First-principles data

WC predicts that BrCa$_{3}$Cl$_{2}$Sb in P4/mmm has a computed electronic band gap of 1.55 eV. PBEsol predicts that Cu$_{3}$S$_{3}$TaTe in R3m ([1$\bar{1}$00] axis strained uniaxially by -2%) has a computed lowest direct band-gap energy E$_{dir}$ of 1.983 eV. r²SCAN predicts that AlInPt$_{6}$ in I4/mmm has an average DOS within approximately ±0.4 eV of the Fermi level of 0.615 states/eV per atom. TPSS gives MoSi$_{2}$V$_{2}$ in P4/mbm (remark: doubtful: it includes the strain energy of another functional's geometry) a ΔH$_{f}$ of -0.48 eV/atom. PET-OMAD-S (machine-learned potential) gives Hg$_{3}$Se$_{4}$Sn$_{3}$Te$_{2}$ in C2/m an average volume per atom of 25.9 A^3/atom. PBEsol gives CsCu$_{2}$F$_{6}$Rb in I422 (under 4 GPa) an average volume per atom of 13.7 A^3/atom. PBEsol predicts that Ti3Co2RuSi3 in Cm has an average volume per atom of 14.7 A^3/atom. PET-MAD-S 1.6 (machine-learned potential) gives HfIn$_{4}$Rh$_{6}$Ti in Amm2 (under biaxial strain of +2% in the (001) plane) (remark: doubtful: it relaxed to a cell whose proportions differ from the given one's by over 8%) an average volume per atom of 16.7 A^3/atom. PBEsol gives GaLaNiSi in Cmcm a Debye temperature from elastic constants of 360.7 K. PBEsol gives As$_{2}$Hg$_{4}$Sr in R$\bar{3}$m ([11$\bar{2}$0] axis strained uniaxially by -0.8%) (remark: doubtful) an E(ε) − E(0) of 0.144 meV per atom. WC gives BiLi$_{2}$O$_{6}$Ta in R3 (strained +4.5% in shear between [0001] and [11$\bar{2}$0]) a computed lowest direct band-gap energy E$_{dir}$ of 1.776 eV. HSE06 predicts that Ag$_{4}$AlAu$_{4}$ in Cm (under biaxial strain of +1% in the (001) plane) has a computed electronic band gap of 0.00 eV. PBEsol gives AuCuRu$_{4}$Sc$_{6}$ in I4/mmm (strained +1.5% in shear between [100] and [001]) an average DOS within approximately ±0.4 eV of the Fermi level of 0.492 states/eV per atom, an E(ε) − E(0) of 0.655 meV per atom and a shear stress component of 0.835 GPa. LDA gives Fe2PtPdNi4 in P4/mmm a net magnetization of 1.14 μB/atom. PBEsol gives PdF2-type nickel fluoride in Pa$\bar{3}$ (parallel spins) a net magnetization of 0.67 μB/atom. r2SCAN+rVV10 gives C$_{4}$F$_{6}$ in R$\bar{3}$m (remark: doubtful: it includes the strain energy of another functional's geometry) a ΔH$_{f}$ of -1.14 eV/atom.